Computed values

r²SCAN gives CuGaMoO5 (C2/m) a formation energy per atom of -1.73 eV/atom.